Computed values

At the HSE06 (VASP, on a learned potential's structure) level, the Si(110)/SiO2 interface (model A, ε = -0.1%) with Si hopping via O-Si⁴⁺-O around site 12 (θ(Si-O-Si) = 131°, 129°) shows a ΔEf referenced to the same atom in the Si crystal of 3.92 eV.